Computed values

Formula; System; Method; Remark; log10 of the rate constant of the forward reaction in s⁻¹ at 200 °C; log10 of the rate constant of the forward reaction in s⁻¹ at 300 °C; log10 of the rate constant of the forward reaction in s⁻¹ at 400 °C
Rh(CH2CHCH2)3* dissociation to Rh(CH2CHCH2)2(CH2CHCH)* + H* on NH/Rh(111) with 3.8 NH species/nm²; 1.57 nm² cell; harmonic transition-state theory on RPBE//rev-vdW-DF2; "may be too fast, as any rise to the separated fragments isn't counted; the reactant is unbound in this method, so this means little"; 9.6; 10.3; 10.9
loss of H from Ir(acac)(CO)2* to give Ir(CH3C(O)CC(CH3)O)(CO)2* and H* on Ir(111) precovered by O at 7.4 per nm²; 1.61 nm² cell, acac: acetylacetonate; harmonic transition-state theory on rev-vdW-DF2; "this method missed its lab check on clean surfaces' barriers; the barrier may be far too high, as the path may not begin at the reactant's lowest pose; may be too fast, as any rise to the separated fragments isn't counted"; -3.1; -0.4; 1.5